First-principles data

LDA predicts that a tetragonal MgY2Sc(1 1 0) slab [P4/mmm, No. 123] (film thickness 5.0 Å) (remark: doubtful: it includes the strain energy of another functional's geometry) has a surface energy per unit area of 1.0 J m-2.
HSE06 gives the (110) surface of NaRaIrH6 [F-43m] (11.2 Å film) an ionization potential of 5.3 eV.